formula & space group & functional & relative energy E$_{rel}$ vs. the R3m (form 1) polymorph [meV atom⁻¹] \\
\hline
zinc blende ZnS & F-43m & DFT (PBEsol) & 0.39 \\